formula	space group	system	functional	average H–W bond length over 2 bonds to the defect H [Å]	net μ_spin [Bohr magnetons]
2H-WSe2	P63/mmc	Re on W's site next to interstitial H, 2H polytype, at the measured lattice, charge 0, C2v symmetry	r²SCAN	1.811	0